Computed values

Crystal, Space group, Case, Functional, Remark, Specific surface energy [J m⁻²], expt.
rhombohedral CdGa4Bi4S, No. 160, "(010) facet, slab thickness = 4.4 Å", DFT-r2SCAN, -, 0.30, -
Ag3CuIn3, P63/mmc, "(10-10) surface, 14.4 Å film", DFT-r2SCAN, -, 0.62, -
tetragonal AuAg2Sn, No. 119, "(100) facet, slab thickness = 4.3 Å", HISS, doubtful: it includes the strain energy of another functional's geometry, 0.71, -
rhombohedral BaCaF2, No. 166, "(10-10) facet, slab thickness = 5.0 Å", SOGGA, doubtful: it includes the strain energy of another functional's geometry, 0.52, -
LiGaSi2O6 clinopyroxene, No. 15, "(001) facet, slab thickness = 7.4 Å", DFT-PBEsol, -, 1.41, -
CoNi3Cu4, R3m, "(11-20) surface, 3.7 Å film", MACE-MPA-0 (machine-learned potential), -, 1.94, -
hexagonal La2O3, -, "(10-11) facet, slab thickness = 11.8 Å", DFT-HSE06, -, 1.19, -
trigonal CaAu2AgAl2, No. 164, "(11-20) facet, slab thickness = 4.4 Å", DFT-r2SCAN, -, 1.05, -
CsCl-type DyAl, -, "(110) facet, slab thickness = 5.0 Å", DFT-r2SCAN, -, 0.67, -
hexagonal ScTiIr, No. 189, "(10-10) facet, slab thickness = 9.4 Å", DFT-HSE06, doubtful: it includes the strain energy of another functional's geometry, 2.12, -
orthorhombic Ca2NiCuSn4, No. 38, "(010) facet, slab thickness = 10.9 Å", DFT (LDA), doubtful: it includes the strain energy of another functional's geometry, 0.85, -
tetragonal SrIr4In6, No. 121, "(001) facet, slab thickness = 5.0 Å", DFT-PBEsol, -, 1.45, -
trigonal Cs3F2Cl, No. 164, "(10-10) facet, slab thickness = 11.4 Å", TM, doubtful: it includes the strain energy of another functional's geometry, 0.36, -
tetragonal LiCdPSe4, No. 82, "(100) facet, slab thickness = 12.4 Å", DFT-r2SCAN, -, 0.25, -
ceria (CeO2), -, "(110) facet, slab thickness = 9.5 Å", DFT-r2SCAN, -, 1.24, "CeO2 (Fm-3m): mean surface energy 1.16 J/m² (surface enthalpy, anhydrous surface, averaged over facets, calorimetry on nanoparticles)"
tetragonal AgAl3, No. 129, "(001) facet, slab thickness = 15.8 Å", DFT (LDA), doubtful: it includes the strain energy of another functional's geometry, 1.19, -
trigonal SrMg2P2, No. 164, "(11-20) facet, slab thickness = 12.8 Å", DFT-HSE06, -, 0.93, -
Ir2Rh, Immm, "(001) surface, 8.1 Å film", PET-OMAD-S (machine-learned potential), -, 3.33, -
Ti3Pt2NiGe3, P3m1, "(11-20) surface, 4.1 Å film", DFT-r2SCAN, -, 1.99, -
matlockite-type GdOCl, -, "(100) facet, slab thickness = 7.8 Å", DFT-PBEsol, -, 0.76, -
hexagonal ZrPdAg, No. 194, "(11-20) facet, slab thickness = 9.4 Å", SOGGA, doubtful: it includes the strain energy of another functional's geometry, 1.66, -
Ti2GaC, R3m, "(11-20) surface, 4.6 Å film", PET-OMAD-S (machine-learned potential), -, 2.50, -
cubic Li2PtAl, No. 216, "(110) facet, slab thickness = 6.4 Å", HSE12s, doubtful: it includes the strain energy of another functional's geometry, 1.11, -
PtPd3Bi8, R-3, "(0001) surface, 7.8 Å film", PET-OMAD-S (machine-learned potential), -, 0.71, -
Sc2Zr2O7, C2/m, "(010) surface, 8.9 Å film", rigid-ion Morse (force field), -, 1.31, -
tetragonal In2BSb3, No. 119, "(100) facet, slab thickness = 6.4 Å", DFT-r2SCAN, -, 0.46, -
tetragonal V8Au, No. 139, "(100) facet, slab thickness = 17.7 Å", DFT-r2SCAN, "doubtful: a missing or small moment may come from starting with too little spin, or none", 3.00, -
tetragonal LaRh4Sn6, No. 121, "(001) facet, slab thickness = 9.6 Å", r2SCAN+SOC, doubtful: it includes the strain energy of another functional's geometry, 1.04, -
monoclinic CaAgGe2, No. 11, "(010) facet, slab thickness = 8.5 Å", HISS, doubtful: it includes the strain energy of another functional's geometry, 0.79, -
monoclinic Pd2Au5Ag2, No. 12, "(001) facet, slab thickness = 8.1 Å", DFT-HSE06, doubtful: it includes the strain energy of another functional's geometry, 1.06, -
VIr3, Pm-3m, "(311) surface, 6.9 Å film", MACE-MPA-0 (machine-learned potential), -, 2.99, -
cubic Co2ZnSi, No. 225, "(110) facet, slab thickness = 3.9 Å", vdW-DF-cx, -, 2.35, -